DFT results

| Crystal | Space group | Theory | Remark | Electron effective mass m* [m_0] |
|---|---|---|---|---|
| Ba₂ZrMnO₆ | #225 | DFT-PBEsol | not the ground state; doubtful | 0.82 |
| RbKZn2As2 | P-3m1 | vdW-DF3-opt2 | doubtful: the gap is so narrow that the bands may be inverted | 0.03 |
| Pb4S2SeTe | Cm | DFT-PBEsol | doubtful | 0.12 |
| Cd3HgMn2Te6 | P3m1 | DFT-r2SCAN | not the ground state | 0.07 |
| Zn₂SiO₄ | #65 | mTASK | - | 0.30 |
| Ca₃S₂Se | #164 | AM05 | - | 0.39 |
| KRbMg₂Ag₂Te₄ | #21 | TASK | - | 0.26 |
| BeZnTe₂ | #26 | HSEsol | - | 0.30 |